DFT results

dissociative (e,2e) reaction of gas-phase CoClBr leading to neutral CoCl and the Br⁺ ion; ωB97M-V//ωB97X-D3(BJ) (remark: not checked against measurements); thermochemical threshold E_th(0 K) 15.21 eV
gas-phase dissociative electron attachment e⁻ + NsBu2 → CH3CH2CHNCH(CH3)CH2CH3 + CH3⁻, parent molecule: di-sec-butylaminyl radical; PBE0-D3(BJ)//ωB97X-D3(BJ) (remark: not checked against measurements); thermochemical threshold E_th(0 K) 1.00 eV
e + SnF(OH)3 → F + Sn(OH)3+ + 2e (dissociative ionization, gas phase); B2GP-PLYP-D3(BJ)//ωB97X-D3(BJ) (remark: not checked against measurements); thermochemical threshold E_th(0 K) 12.82 eV
the gas-phase dissociative ionization e⁻ + BCl2(Me-amd) → BCl(Me-amd) + Cl⁺ + 2 e⁻, Me-amd: N,N'-dimethylacetamidinato; r2SCAN-D4//ωB97X-D3(BJ) (remark: not checked against measurements); thermochemical threshold E_th(0 K) 17.38 eV
gas-phase dissociative electron attachment e⁻ + Ru(EtCp)Et(CO)2 → RuEt(CO)2⁻ + EtCp; PBE0-D3(BJ)//ωB97X-D3(BJ) (remark: not checked against measurements); thermochemical threshold E_th(0 K) 2.02 eV
gas-phase dissociative electron attachment e⁻ + TeH(NHMe) → Te(NHMe)⁻ + H; CCSD(T)//ωB97X-D3(BJ) (remark: not checked against measurements); thermochemical threshold E_th(0 K) 0.96 eV
gas-phase ion-pair formation e⁻ + TaF5(NHMe2) → TaF5⁻ + HNMe2⁺ + e⁻; PBE0-D3(BJ)//ωB97X-D3(BJ) (remark: not checked against measurements); thermochemical threshold E_th(0 K) 8.37 eV
electron-impact fragmentation of SbOBr gas into the cation SbBr⁺ and the atomic anion O⁻; B2GP-PLYP-D3(BJ)//ωB97X-D3(BJ) (remark: not checked against measurements); thermochemical threshold E_th(0 K) 11.28 eV
gas-phase dissociative ionization e⁻ + RhCp(CO)(CNMe) → RhCp(CO) + CNMe⁺ + 2 e⁻, CNMe: methyl isocyanide; ωB97M-V//ωB97X-D3(BJ) (remark: not checked against measurements; a ground state's spin is unsure); thermochemical threshold E_th(0 K) 13.63 eV
gas-phase dissociative electron attachment e⁻ + PHMe → PH + CH3⁻; B2GP-PLYP-D3(BJ)//ωB97X-D3(BJ) (remark: not checked against measurements); thermochemical threshold E_th(0 K) 2.83 eV
dissociative electron capture by InCl(OH) in the gas phase giving InCl + OH⁻; r2SCAN-D4//ωB97X-D3(BJ) (remark: not checked against measurements); thermochemical threshold E_th(0 K) 0.13 eV
the gas-phase dissociative electron attachment e⁻ + NiI(NH2) → NiI + NH2⁻; r2SCAN-D4//ωB97X-D3(BJ) (remark: not checked against measurements); thermochemical threshold E_th(0 K) 2.69 eV
gas-phase ion-pair formation e⁻ + Ta(OEt) → Ta⁺ + OEt⁻ + e⁻; r2SCAN-D4//ωB97X-D3(BJ) (remark: not checked against measurements; an atom's spin-orbit lowering may be too small); thermochemical threshold E_th(0 K) 10.04 eV
e + SiH(OH)2 → H + Si(OH)2+ + 2e (dissociative ionization, gas phase); CCSD(T)//ωB97X-D3(BJ) (remark: not checked against measurements); thermochemical threshold E_th(0 K) 10.84 eV
electron-attachment-induced cleavage of vapor-phase RuH(CO)3 into neutral Ru(CO)3 and the atomic hydrogen anion; CCSD(T)//ωB97X-D3(BJ) (remark: not checked against measurements); thermochemical threshold E_th(0 K) 1.82 eV
gas-phase dissociative ionization e⁻ + In(dmp) → In + dmp⁺ (rearranged) + 2 e⁻, dmp: 3-dimethylaminopropyl; r2SCAN-D4//ωB97X-D3(BJ) (remark: not checked against measurements); thermochemical threshold E_th(0 K) 7.44 eV